{"compound": "ordered Hf0.5Zr0.5Se2", "system": "sheet, uniaxial Δa/a0 = -1.5%, with a the shortest lattice vector", "method": "PBEsol", "strain energy [meV/atom]": 2.172, "in-plane uniaxial stress (+ tensile, − compressive) [N/m]": -1.106}
{"compound": "trigonal ordered CdSe0.5Te0.5", "space_group": "P3m1, no. 156", "system": "(0001) biaxial strain, ε = +0.8%", "method": "PBE+D3(BJ)", "strain energy [meV/atom]": 0.875, "mean in-plane normal stress in the tension-positive convention [GPa]": 0.555}